DFT results

With DFT (r2SCAN), we obtain for Co1 P1 Zr2 in P2<sub>1</sub>/m, monoclinic a largest atomic moment of 0.82 μB, a magnetisation of 0.00 T, a size of the spin polarisation at Fermi level of 0.00 % and a lead of parallel spins over the best other order of -12 meV per magnetic atom.